{"compound": "Mg3CdTe4", "space_group": "P-43m", "system": "As on Te's site, an ordered alloy", "method": "HSE06 hybrid DFT", "distance from the As atom to its nearest neighbour, Mg (charge +1) [Å]": 2.56, "displacement of the As atom from the lattice site (charge +1) [Å]": 0.89}